First-principles data

| crystal | symmetry | system | functional | mean density of states in a window of roughly ±0.4 eV centred on EF [states/eV per atom] |
|---|---|---|---|---|
| tetragonal Cl6 Cs2 Cu1 Pd1 | I4/mmm, #139 | substitutional Br on the Cl site (next to 1 Cu), sublattice concentration 1/24 | optPBE-vdW | 0.294 |